First-principles data

Q: What does r2SCAN+rVV10 give for vanadium (V, which isn't a vacancy) on Al's site in Al2SbAs (P-4m2) (an ordered alloy)?
A: The no. of unpaired e⁻ (charge 0) is 2, the no. of unpaired e⁻ (charge -1) is 3, the V local moment for q = 0 (PAW sphere) is 2.05 μB and the V local moment for q = -1 (PAW sphere) is 2.49 μB.

Q: What does r2SCAN+rVV10 give for a Mo-for-Mg substitution in ordered Mg0.5Zn0.5Se (P-4m2, No. 115) (atomically ordered alloy) (remark: the spin is unsure)?
A: The no. of unpaired e⁻ (charge +2) is 2, the no. of unpaired e⁻ (charge +1) is 3, the no. of unpaired e⁻ (charge -1) is 5, the Mo local moment for q = +2 (PAW sphere) is 1.66 μB, the Mo local moment for q = +1 (PAW sphere) is 2.42 μB and the Mo local moment for q = -1 (PAW sphere) is 3.64 μB.

Task: estimate the r2SCAN result for a W-for-Hf substitution in ordered Hf0.5Zr0.5O2 (Cmmm, No. 65) (remark: the spin is unsure).
Answer: no. of unpaired e⁻ (charge -3) 1

Task: estimate the r2SCAN result for an As-for-Ga substitution in ordered Ga0.75Al0.25P (P-43m, No. 215) (atomically ordered alloy).
Answer: no. of unpaired e⁻ (charge +2) 0.0, no. of unpaired e⁻ (charge +1) 1, no. of unpaired e⁻ (charge 0) 0.0 and As local moment for q = +1 (PAW sphere) 0.08 μB

Q: What does r2SCAN give for K on Ta's site in Ta3N5 (Cmcm) (on the 8f site with 6 N neighbours at a mean 2.09 Å)?
A: The no. of unpaired e⁻ (charge +4) is 0.0, the no. of unpaired e⁻ (charge +3) is 1, the no. of unpaired e⁻ (charge +2) is 0.0, the no. of unpaired e⁻ (charge -2) is 0.0 and the K local moment for q = +3 (PAW sphere) is 0.00 μB.

Q: What does r2SCAN give for a Si-for-Al substitution in Al2MgO4 spinel (Fd-3m, No. 227)?
A: The no. of unpaired e⁻ (charge +1) is 0.0 and the no. of unpaired e⁻ (charge 0) is 1.

Q: What does r2SCAN+rVV10 give for Rh on Mo's site in 2H-MoSe2 (P63/mmc) (remark: the spin is unsure)?
A: The no. of unpaired e⁻ (charge 0) is 1, the no. of unpaired e⁻ (charge -1) is 0.0 and the Rh local moment for q = 0 (PAW sphere) is 0.15 μB.

Task: estimate the r2SCAN result for a Cr-for-Ga substitution in luzonite-type Ga0.75Al0.25As (atomically ordered alloy).
Answer: no. of unpaired e⁻ (charge +1) 2, no. of unpaired e⁻ (charge 0) 3, no. of unpaired e⁻ (charge -1) 4, no. of unpaired e⁻ (charge -2) 5, Cr local moment for q = +1 (PAW sphere) 2.60 μB and Cr local moment for q = 0 (PAW sphere) 2.91 μB

Q: What does r2SCAN+rVV10 give for Re on Sb's site in rhombohedral Sb2Te3 (R-3m) (remark: the spin is unsure)?
A: The no. of unpaired e⁻ (charge 0) is 2, the no. of unpaired e⁻ (charge -1) is 1, the Re local moment for q = 0 (PAW sphere) is 1.34 μB and the Re local moment for q = -1 (PAW sphere) is 0.74 μB.

Task: estimate the r2SCAN result for an In-for-Si substitution in O4SiZr (I41/amd, No. 141).
Answer: no. of unpaired e⁻ (charge +3) 0.0, no. of unpaired e⁻ (charge +2) 1, no. of unpaired e⁻ (charge +1) 0.0, no. of unpaired e⁻ (charge -1) 0.0 and no. of unpaired e⁻ (charge -3) 0.0

Task: estimate the r2SCAN result for the Mn interstitial in ordered Ga0.875Al0.125As (F-43m, No. 216) (atomically ordered alloy) (remark: a lower state may be missing).
Answer: no. of unpaired e⁻ (charge +2) 5, no. of unpaired e⁻ (charge +1) 4, Mn local moment for q = +2 (PAW sphere) 4.07 μB and Mn local moment for q = +1 (PAW sphere) 3.74 μB

Q: What does r2SCAN give for a Cd-for-Al substitution in YAG (Al5O12Y3) (Ia-3d, No. 230) (Wyckoff 16a site, 6-fold coordinated by O, mean neighbour distance 1.92 Å)?
A: The no. of unpaired e⁻ (charge 0) is 1 and the no. of unpaired e⁻ (charge -1) is 0.0.

Task: estimate the r2SCAN result for the Zn interstitial in A-La2O3 (remark: the spin is unsure; a lower state may be missing).
Answer: no. of unpaired e⁻ (charge -1) 1 and Zn local moment for q = -1 (PAW sphere) 0.12 μB

Q: What does r2SCAN give for a Ba-for-Ga substitution in ordered Ga0.25Al0.75P (P-43m, No. 215) (atomically ordered alloy) (remark: the spin is unsure)?
A: The no. of unpaired e⁻ (charge 0) is 1, the no. of unpaired e⁻ (charge -1) is 0.0 and the Ba local moment for q = 0 (PAW sphere) is 0.04 μB.

Q: What does r2SCAN give for a Ca-for-Be substitution in bromellite (BeO)?
A: The no. of unpaired e⁻ (charge +1) is 1, the no. of unpaired e⁻ (charge 0) is 0.0 and the no. of unpaired e⁻ (charge -2) is 0.0.